Simulation summary

GGA-PBEsol predicts that Pb4TeS3 (space group Pm-3m) (remark: doubtful) has a maximum zone-centre vibrational frequency of the computational cell of 125.4 cm⁻¹.

GGA-PBEsol gives Ti2Ag (space group I4/mmm, No. 139) an e-ph resistivity at 300 K (I ∥ ab) of 28.46 μΩ·cm, a phonon-limited resistivity along the c axis at 300 K of 18.84 μΩ·cm, a total EPC strength λ of 0.338 and an electron MFP at 300 K of 6.536 nm.